C10H2F4O2Te (space group No. 2)
functional: DFT-LDA
remark: doubtful
hole effective mass (harmonic mean over directions): 6.142 m₀

C11H24Cl6Ga2Te2 (space group No. 2)
functional: rev-vdW-DF2
hole effective mass (harmonic mean over directions): 8.113 m₀

ScBr2I (space group No. 12)
functional: vdW-DF
remark: doubtful
hole effective mass (harmonic mean over directions): 2.025 m₀

C5FeO5 (space group C2/c), +2.4% biaxial strain in the (100) plane, other dimensions held
functional: r2SCAN+rVV10
remark: doubtful
hole effective mass (harmonic mean over directions): 6.528 m₀

ordered K3Zn0.5Cd0.5H5 (space group No. 121), +1% biaxial strain in the (001) plane
functional: r2SCAN meta-GGA
hole effective mass (harmonic mean over directions): 2.174 m₀
E_strain: 0.186 meV/atom
average of the two in-plane principal stresses (tension taken as positive): 0.284 GPa

Ca4Mg2As2BiSb (space group No. 8), +1% uniaxial strain along [001]
functional: DFT (PBEsol)
hole effective mass (harmonic mean over directions): 0.409 m₀
E_strain: 0.372 meV/atom
axial stress under uniaxial loading (tensile positive): 0.456 GPa

MgIn2Se2S2 (space group No. 5)
functional: WC
hole effective mass (harmonic mean over directions): 0.439 m₀

ordered Ag2Si0.5Ge0.5S3 (space group No. 1), +2% uniaxial strain along [100], other dimensions held
functional: DFT (PBEsol)
hole effective mass (harmonic mean over directions): 0.426 m₀
E_strain: 2.173 meV/atom
axial stress under uniaxial loading (tensile positive): 1.754 GPa

Al2GeS (space group I-42d), at 2 GPa
functional: r2SCAN meta-GGA
hole effective mass (harmonic mean over directions): 0.546 m₀
median photon energy hν for optical transitions: 4.341 eV

NaMg2AlSeS3 (space group No. 8), +2% biaxial strain in the (010) plane, other dimensions held
functional: mTASK
remark: doubtful
hole effective mass (harmonic mean over directions): 2.643 m₀

CaB2S4 (space group No. 87)
functional: DFT (PBEsol)
hole effective mass (harmonic mean over directions): 0.954 m₀
arithmetic mean of the Voigt and Reuss shear moduli: 15.42 GPa
polycrystalline Young's modulus (Hill): 40.28 GPa
elastic modulus C11: 66.04 GPa
elastic modulus C12: 21.18 GPa

Li2O (space group No. 62), +1.5% biaxial strain in the (100) plane
functional: GLLB-SC
hole effective mass (harmonic mean over directions): 1.968 m₀